Computed values

Crystal & Space group & Theory & Result \\
\hline
strontium bismuth indium sulfide (Sr2BiInS5) & Cmc21 & r2SCAN+rVV10 & hole mass along the a-axis 0.57 m_e; hole effective mass along the c axis 0.69 m_e; mh* along b 1.7 m_e \\
cesium indium antimonide (Cs2InSb) & Amm2 & r2SCAN+rVV10 & hole effective mass along the c axis 1.1 m_e; mh* along b 1.7 m_e; hole mass along the a-axis 1.7 m_e \\
Li2CoSi2O6 & Fdd2 & r2SCAN+U & mh* along b 27 m_e \\
PtSn(NH3)4Cl6 & Cmce & r2SCAN+rVV10 & mh* along b 19 m_e \\
Tl2GeSe2S & C2/m & r2SCAN+rVV10 & mh* along b 0.35 m_e; hole eff. mass (19° from [101]) 1.2 m_e; mh* along [10−1] 1.7 m_e \\
strontium iron oxide (Sr6Fe5O15) & P1 & r2SCAN+U & hole eff. mass (14° from [11−1]) 6.0 m_e; hole eff. mass (13° from [101]) 10 m_e; hole eff. mass (12° from [1−1−1]) 14 m_e \\
C6H11O5N & P1 & r2SCAN+rVV10 & hole eff. mass (25° from [10−1]) 3.9 m_e; hole eff. mass (17° from [101]) 11 m_e; mh* (15° from b) 16 m_e \\
KAgHfSe2S & P21/m & r2SCAN+rVV10 & mh* along b 0.28 m_e; mh* along [101] 1.3 m_e; hole eff. mass (15° from [10−1]) 9.4 m_e \\
Ca3P6O6N8 & P-3 & r2SCAN & valence-band hole effective mass within the ab plane 1.1 m_e; hole effective mass along the c axis 48 m_e \\
Lu(OH)Se & P21/m & r2SCAN & mh* along b 0.33 m_e; hole mass along the a-axis 0.91 m_e; effective mass of holes along c* 30 m_e \\
C11H16O5 & P-1 & r2SCAN+rVV10 & hole eff. mass (22° from [110]) 7.6 m_e; hole band mass in a direction inclined at 5° to [001] 29 m_e \\
Na2ScBr5 & Cmcm & r2SCAN+rVV10 & hole effective mass along the c axis 1.1 m_e; mh* along b 2.4 m_e; hole mass along the a-axis 15 m_e \\